First-principles data

Within hybrid DFT (HSE06), an O vacancy near the interface of SiO2 on Si3N4 (model 2) (within a-SiO2, 0.6 Å beyond interface 1, first shell of 2 Si) (remark: one site in one model; one charge is only metastable; this method missed its lab check; includes rebonding) is found to have a vertical transition level relative to the a-Si3N4 valence band maximum, q = -2 → -1 of 3.40 eV, a lattice relaxation energy following the vertical -2 → -1 transition of 1.25 eV and a configuration-coordinate difference ΔQ between the -1 and -2 charge states of 3.8 amu^½ Å.